formula, symmetry, case, functional, remark, result
β-Ga2O3, C2/m, "Ce on Ga's site, octahedral Ga site, charge +1", DFT-r2SCAN, -, displacement of Ce from the lattice site 0.18 Å
GaAl7N8, Cm, "strontium on the aluminum site, ordered-alloy cell, site 2a, N coordination number 4, mean interatomic distance to these N atoms 1.90 Å", DD-RSH-CAM, -, "distance from the Sr atom to its nearest neighbour, N (charge +2) 2.27 Å; displacement of the Sr atom from the lattice site (charge +2) 0.13 Å; distance from the Sr atom to its nearest neighbour, N (charge +1) 2.27 Å; displacement of the Sr atom from the lattice site (charge +1) 0.15 Å; distance from the Sr atom to its nearest neighbour, N (charge 0) 2.29 Å; displacement of the Sr atom from the lattice site (charge 0) 0.15 Å"
gaseous Ni(OH)(iPr-amd), -, "name: (N,N'-diisopropylacetamidinato)(hydroxo)nickel", r2SCAN-D4//ωB97X-D3(BJ), not checked against measurements; a ground state's spin is unsure, adiabatic ionization energy 7.00 eV
Cl substituting for Si at the coincidence interface of Si-terminated NiSi2(111) with Ta-terminated WC-type TaN(0001), -, "substituting for Si 1.4 Å from the interface plane, one solute atom per 0.88 nm², matched at 7:12 surface cells, rotated by 10.9°, TaN strained by -1% and -1%", DFT-r2SCAN, "not checked against measurements; an idealized interface, with no sites tried inside the TaN; the solute relaxes over 1 Å off that site", segregation energy from a substitutional site in bulk NiSi2 (negative if bound) -0.58 eV
"GaAlAs2:Si (P-4m2, [Si] = 3.4×10²⁰ cm⁻³, 1.56% of As sites)", -, "ordered alloy, periodically repeated neutral dopants, lattice constants fixed at the undoped r2SCAN values, no SOC", DFT-r2SCAN, not checked against measurements, "dopant scattering potential for holes (rms matrix element times cell volume, between states 0.48 Å⁻¹ apart and 0.17 eV from the band edge) 51 eV Å³"
C out-diffusion at the stepped Ru(10-15) surface, -, "1.0 C nm⁻², initial state: lowest-energy site 2.15–4.3 Å deep, final state: lowest-energy site ≤ 2.15 Å deep", r2SCAN+rVV10 on rescaled rev-vdW-DF2 geometries, the same calculation in rev-vdW-DF2 missed its lab check, overall barrier (without zero-point energy) 1.60 eV
reaction Co(tmeda)Cl* + AlH3Cl* → CoH(tmeda)Cl* + AlH2Cl* on Al/Co-terminated CoAl(110), -, tmeda: tetramethylethylenediamine, harmonic transition-state theory on RPBE//rev-vdW-DF2, "a lower minimum lies just before the saddle; only an estimate, as no saddle converged", "log10 of the forward rate constant in s⁻¹ (200 °C, per site at unit coverages) 13.0; log10 of the forward rate constant in s⁻¹ (300 °C, per site at unit coverages) 13.1; log10 of the forward rate constant in s⁻¹ (400 °C, per site at unit coverages) 13.1"
zinc blende SiGe, -, "vacancy–vacancy defect pair (Vac_Ge–Vac_Ge), chemically ordered alloy, total spin moment of 0 μ_B in the 0 charge state and 1 μ_B in the -1 charge state", DD-r2SCAN + one-dimensional multiphonon theory with HSE06 coupling, "the same atoms are lower as another defect; the spin is unsure; may be a broken-symmetry spin state; from an extrapolated curve; other routes probably dominate; such values missed their lab check badly, and real capture can be far faster", direct multiphonon capture cross-section at 300 K (hole capture at charge -1) 3.8e-15 cm²
Ga3AlP4, P-43m, "Sn on Ga's site, an ordered alloy, with the pure elements as reservoirs", r2SCAN with HSE06 band edges, not checked against measurements, formation energy with Fermi level in mid gap 1.28 eV; most stable charge with Fermi level in mid gap 1 e
an extra Y atom in amorphous AlN, -, "charge +3, mean over cells' lowest sites", DFT-r2SCAN, a learned potential made the glass, Bader charge of Y 2.06 e; net spin moment 0.0 μB
amorphous phase of In-Ga-Zn-O with 3:2:1 cation stoichiometry, -, "In atom (bonded to 5 O; 3.69 Å from the defect) at an O vacancy holding two H (charge +2; as one H on metal and a hydroxyl; the missing O was bonded to 3 In and 1 Ga; nearest metals In at 2.1 Å, In at 2.2 Å, Ga at 2.4 Å, In at 2.4 Å and Ga at 3.7 Å)", HSE06 on r2SCAN geometries, "such values missed their lab check, which had only other elements; a learned potential made the glass", quadrupole coupling C_Q of ¹¹⁵In 332 MHz
Al(CH3CH(CH2)CH3)(CH3O)* → Al(CH3O)* + CH3CH(CH2)CH3* on the Al-terminated D0_23-ZrAl3(110) surface, -, -, rev-vdW-DF2, this method missed its lab check, activation barrier from the adsorbed reactant 0.92 eV
a shorted capacitor of wurtzite Zn0.67Mg0.33O (0001) between Hf-ended HfN(111) electrodes, -, "8 cation planes thick, ordered alloy with zigzag chains of the rarer cation, rock-salt HfN strained to fit the film, single domain", r2SCAN+rVV10, not checked against measurements, mean out-of-plane polar cation-anion offset in the bulk 0.61 Å
"half-OH, half-H terminated Ge(100)-(2×1) surface (one of each per dimer, every OH on the same side of the row) with Cl in place of 0.8 OH per nm²", -, lateral cell area of 1.28 nm², rev-vdW-DF2//r2SCAN+rVV10, r2SCAN+rVV10 missed its lab check on level shifts, shift of the vacuum level from the unmodified surface (against the potential deep in the slab) 0.28 eV
TiSi2, Cmcm, "vacancy-mediated migration of tin, replacing silicon, paired with a silicon vacancy, with a < c < b", PBEsol on r2SCAN geometries, not checked against measurements; activation energies built on it missed their lab check, migration barrier (along [100]) 0.81 eV; upper bound on the migration barrier (within the (010) plane) 0.83 eV; upper bound on the migration barrier (in all three dimensions) 2.36 eV; top of the highest hop in which the guest moves (above the lowest guest-vacancy pair) 0.36 eV
the reaction MoO2(acac)2* + O* → MoO2(CH3C(O)CHC(CH2)O)(acac)* + OH* on Mo(111), -, acac: acetylacetonate, RPBE//rev-vdW-DF2, this method puts whole depositions too far uphill, reaction energy (each species adsorbed separately) -0.13 eV
amorphous phase of In-Ga-Zn-O with 10:1:1 cation stoichiometry, -, "In atom (neighbours O at 2.11, 2.13, 2.16 and 2.22 Å; nearest metal In at 3.13 Å; 1.75 Å from the defect) with the most spin in its sphere at an O vacancy (charge +1; the missing O was bonded to 2 In and 1 Ga; nearest metals In at 1.8 Å, In at 2.2 Å, Ga at 2.8 Å, In at 3.2 Å and In at 3.5 Å)", DFT-r2SCAN, a learned potential made the glass; it may ionize in a larger cell; this form is never the stable one in HSE06, net s spin on the atom (in its PAW sphere) 0.139 electrons; net p spin on the atom (in its PAW sphere) 0.088 electrons; net d spin on the atom (in its PAW sphere) 0.003 electrons
monoclinic ZrO2, P21/c, "C on O's site, on the O site with 3 Zr neighbours at a mean 2.09 Å, net spin 0 μB at charge +6 and 1 μB at charge +5", DFT-r2SCAN, "it has rearranged away from the named sites; one charge is never the lowest (negative U); an unsure charge correction; from an extrapolated curve; such barriers missed their lab check, and real ones can be far lower", classical capture barrier from the configuration-coordinate curves (electron capture at charge +6) 0.08 eV; Marcus capture barrier (electron capture at charge +6) 0.01 eV
amorphous In2O3, -, "O atom (neighbours In at 2.00 Å (which has 4 O), In at 2.13 Å (6 O), In at 2.14 Å (6 O); 2.74 Å from the defect) at an O vacancy (charge +2; the missing O was bonded to 4 In; nearest metals In at 2.3 Å, In at 2.5 Å, In at 2.5 Å, In at 2.7 Å and In at 3.7 Å)", HSE06 on r2SCAN geometries, such values missed their lab check; a learned potential made the glass, quadrupole coupling C_Q of ¹⁷O 6.01 MHz; field-gradient asymmetry η 0.38
MgZnSe2, P-4m2, "bismuth on the selenium site, ordered structure, atoms exchanged with the bulk elements", rev-vdW-DF2 with HSE06 band edges, not checked against measurements, formation energy with Fermi level in mid gap 3.45 eV; most stable charge with Fermi level in mid gap 0.00 e
TiB2, P6/mmm, "C bound to the Ti vacancy, 3 B adjacent to C, host B shifted off the ideal sites, including the cost of creating the vacancy, reference states: diamond for C, pure Ti for the removed atom", RPBE on rescaled r2SCAN geometries, not checked against measurements, solution energy (without zero-point energy) 7.40 eV
the fourth transition state in the aqueous cleavage of the Zr-O bond of Zr(OH)3-OZr(OH)3 (a cluster model of ZrO2) by H3PO4, -, "1 further explicit water, etchant at 1 mol/L, a path on which the metal first binds the new group; at this point: Zr-O breaks", B3LYP-D4/C-PCM, -, Zr-O distance (bond to the leaving group) 3.188 Å; magnitude of the imaginary frequency 75 cm-1
adsorbate-free Ta (110) facet, -, "C atom (in C6H18N3Si; bonded to 3 H and N; 5.1 Å above the adsorbate-free surface's top heavy atom; one of 5 alike) of reacted SiH(NMe2)3 (split into C6H18N3Si (on Ta) and H (on Ta)), areal coverage of 0.81 per square nanometer", r2SCAN on r2SCAN+rVV10 geometries, other products may be lower, Bader charge of C (ground state) 0.38 e; range of the initial-state C 1s shifts over the like atoms (highest less lowest) 0.17 eV
the reaction CO* → C* + O* on Al-terminated γ-TiAl(110) precovered with 17.5 Al per nm², -, 1.37 nm² cell, r2SCAN+rVV10//rev-vdW-DF2, not checked against measurements; the slab's lower magnetic state isn't used, reaction energy (each species adsorbed separately) -1.81 eV